At the HSE06 level, H interstitial near the nitrided SiO₂/4H-SiC interface on the polar faces (in amorphous SiO₂, 3.5 Å from interface 1 (nitrided SiO₂ on Si-face 4H-SiC(0001)), bonded to 1 C for q = +1 and 1 Si for q = -1) (remark: one site in one model; its depth differs with its charge; this method missed its lab check) shows a (+1/-1) charge transition level above the VBM of 4H-SiC of 2.88 eV, a +1/-1 transition level below the CBM of 4H-SiC of 0.26 eV, a Fermi level above the amorphous SiO₂ VBM at which charge states +1 and -1 have equal formation energy of 5.40 eV and a trap level (+1/-1) below EC of a-SiO₂ of 2.07 eV.